Crystal & Symmetry & Method & Density of states within about 0.4 eV of the Fermi level [states/eV per atom] \\
\hline
Pd$_3$S & #63 & optB88-vdW & 0.571 \\